TaNbC2 [#166], (11-20) surface plane, thickness t = 6.3 Å; DFT (PBE); average DOS within approximately ±0.2 eV of the Fermi level 0.433 states/eV per atom
cristobalite-type GeO2 [#92], (001) surface plane, thickness t = 11.0 Å; DFT (PBEsol); EA 6.1 eV
Ti2CoAl3 [#25]; DFT (PBEsol); average DOS within approximately ±0.4 eV of the Fermi level 0.799 states/eV per atom; spin polarization near E_F 0.01 %; largest local magnetic moment (spin contribution) 0.447 μ_B
Al2AsN [#8]; r2SCAN meta-GGA; unit-cell edge length a 12.89 Å; unit cell dimension b 3.559 Å; cell parameter along the c axis 6.118 Å
NiCuAl [#8], (010) surface plane, thickness t = 6.8 Å; AM05; calculated band gap 0.0 eV
HfTiN2 [#123]; DFT (PBE); cell volume per atom 11 Å³/atom
Ta4Nb2O15 [#8]; DFT (PBEsol); average electron effective mass 1.79 m_e
CuSnO2 [P4mm], sheet, 1 layer; rev-vdW-DF2 (remark: doubtful); average DOS within approximately ±0.2 eV of the Fermi level 0.251 states/eV per atom